First-principles data

Q: What does r2SCAN+D3(BJ) give for SrZn3Ga [I4mm]?
A: The ΔEf is -0.33 eV atom⁻¹.

Task: estimate the PET-OMat-S (machine-learned potential) result for Ca4NBiTe [#63].
Answer: ΔEf -1.18 eV atom⁻¹

Q: What does mBEEF give for MgSiPAs [#24]?
A: The ΔEf is -0.47 eV atom⁻¹.

Task: estimate the PET-OMat-S (machine-learned potential) result for Cs2CdSnI6 [Fm-3m].
Answer: ΔEf -1.07 eV atom⁻¹

Task: estimate the LDA result for TaGe [#187].
Answer: ΔEf -0.20 eV atom⁻¹

Task: estimate the rVV10 result for Li2SnI6 [#148].
Answer: ΔEf -1.07 eV atom⁻¹

Task: estimate the PBEsol result for In2Al2N3As [#5].
Answer: ΔEf -0.47 eV atom⁻¹

Task: estimate the PET-MAD-S 1.6 (machine-learned potential) result for CuPb2As3 [#9].
Answer: ΔEf 0.07 eV atom⁻¹

Task: estimate the r2SCAN+SOC result for Nb2W3Mo4 [P-3m1].
Answer: ΔEf -0.09 eV atom⁻¹

Q: What does r2SCAN+D4 give for Hg2Mg4S3Se3 [P3m1] (remark: doubtful: it includes the strain energy of another functional's geometry)?
A: The ΔEf is -1.11 eV atom⁻¹.

Task: estimate the PBEsol result for Sc3Ru2Pt [#65].
Answer: ΔEf -0.82 eV atom⁻¹

Task: estimate the MS0 result for LaCuGe2Si [#107] (remark: doubtful: it includes the strain energy of another functional's geometry).
Answer: ΔEf -0.41 eV atom⁻¹